DFT results

[Rh(C6H5N3)(H2O)5]³⁺ in aqueous solution, octahedral, singlet, ligand bound by 1 ring N, protonated at ring N; ligand, in any protonation state: benzotriazole by ωB97M-V/SMD//B3LYP-D4 with no outer waters => Wiberg bond order from Rh to the ligand's ring N 0.50, lowest Wiberg bond order from Rh to water 0.29, highest Wiberg bond order from Rh to water 0.37